Calculated properties

| Formula | Symmetry | System | Theory | Remark | Result |
|---|---|---|---|---|---|
| Ba₂VO(PO₄)₂ | #15 | - | r²SCAN+U | without LO-TO splitting | highest-frequency Γ mode without LO–TO splitting 1111 cm^-1 |
| scandium hafnium nitride (ScHfN₂) | #123 | - | PBEsol + SOC | - | a-axis resistivity at 300 K 9.6 μΩ-cm; c-axis resistivity at 300 K 8.9 μΩ-cm |
| RbCrO₃Cl | #14 | - | r2SCAN | - | total (electronic + ionic) dielectric constant 5.2 |
| lead zirconium titanium oxide (Pb₃Zr₂TiO₉) | #8 | - | r2SCAN | signs depend on the cell's orientation | optical-phonon contribution to the Pockels tensor element r11 -18.1 pm/V; optical-phonon contribution to the Pockels tensor element r51 17.8 pm/V; optical-phonon contribution to the Pockels tensor element r42 12.6 pm/V; optical-phonon contribution to the Pockels tensor element r23 7.14 pm/V; optical-phonon contribution to the Pockels tensor element r33 5.83 pm/V; optical-phonon contribution to the Pockels tensor element r53 5.18 pm/V |
| CuSb₂F₁₂ | #2 | at T = 300 K | r²SCAN+rVV10 | - | phonon frequency below which 50% of the heat is carried 46 cm^-1; phonon frequency below which 90% of the heat is carried 199 cm^-1 |
| orthorhombic Ca₂Si | - | at T = 600 K | r2SCAN | - | lattice thermal conductivity 1.4 W/m·K; isotopically pure κ_ph 1.4 W/m·K; phonon thermal conductivity for a grain size of 100 nm 1.2 W/m·K; lattice contribution to the thermal diffusivity 0.91 mm²/s; constant-volume volumetric heat capacity ρc_v 1.48 MJ/(m³ K); heat-capacity-weighted phonon–phonon linewidth in per cent of frequency 4.8 |
| ScNbPt₂Sn₂ intermetallic | #31 | hole-type charge carriers | HSE06 + SOC | - | absolute Seebeck coefficient S(T = 900 K) at doping level N = 1e+18 cm⁻³ 276 μV/K; absolute Seebeck coefficient S(T = 900 K) at doping level N = 1e+19 cm⁻³ 444 μV/K; absolute Seebeck coefficient S(T = 900 K) at doping level N = 1e+20 cm⁻³ 259 μV/K; absolute Seebeck coefficient S(T = 900 K) at doping level N = 1e+21 cm⁻³ 96 μV/K |
| Bi₂SeS₂ | #71 | - | r²SCAN+rVV10 and r²SCAN | - | frequency ω of the strongest infrared-active mode 68 cm^-1; highest infrared intensity among the vibrational modes 2894 km/mol; total infrared intensity 6119 km/mol; ω_LO,max 263 cm^-1 |